DFT results

Compound & Symmetry & Theory & Result \\
\hline
LiSc6HfTa2C6Cl6 & C2/m & r2SCAN meta-GGA & ρ 5.41 g/cm^3; decomposition energy ΔE$_{d}$ (compound minus competing phases) -31 meV atom⁻¹; cohesive energy per atom 6.17 eV per atom; DOS at E$_{F}$ 0.14 per eV per atom \\
Cs8W3TeO16 & Pm & r2SCAN meta-GGA & ρ 5.02 g/cm^3; decomposition energy ΔE$_{d}$ (compound minus competing phases) 0 meV atom⁻¹; cohesive energy per atom 4.92 eV per atom \\
ordered Mg$_{0.75}$Cd$_{0.25}$Te & P-43m & r2SCAN+rVV10 & ρ 4.29 g/cm^3; decomposition energy ΔE$_{d}$ (compound minus competing phases) 2 meV atom⁻¹; cohesive energy per atom 3.00 eV per atom \\
niobium vanadium boride NbVB$_{2}$ & Cmcm & r2SCAN meta-GGA & ρ 6.72 g/cm^3; decomposition energy ΔE$_{d}$ (compound minus competing phases) 22 meV atom⁻¹; cohesive energy per atom 6.73 eV per atom; DOS at E$_{F}$ 0.24 per eV per atom \\
BaSrTeSe & R3m & r2SCAN+rVV10 & ρ 4.91 g/cm^3; decomposition energy ΔE$_{d}$ (compound minus competing phases) 39 meV atom⁻¹; cohesive energy per atom 4.56 eV per atom \\
cesium scandium zirconium sulfide Cs$_{3}$Sc$_{7}$Zr$_{3}$S$_{15}$ & Cm & r2SCAN meta-GGA & ρ 3.57 g/cm^3; cohesive energy per atom 5.29 eV per atom; DOS at E$_{F}$ 0.248 per eV per atom \\
Zn$_{2}$(NH$_{2}$)F$_{3}$ & Amm2 & r2SCAN meta-GGA & ρ 3.91 g/cm^3; decomposition energy ΔE$_{d}$ (compound minus competing phases) 30 meV atom⁻¹; cohesive energy per atom 3.48 eV per atom \\
NaSr$_{2}$Zr$_{2}$Zn$_{8}$ intermetallic & R3m & r2SCAN+rVV10 & ρ 5.11 g/cm^3; decomposition energy ΔE$_{d}$ (compound minus competing phases) 51 meV atom⁻¹; cohesive energy per atom 2.60 eV per atom; DOS at E$_{F}$ 0.40 per eV per atom \\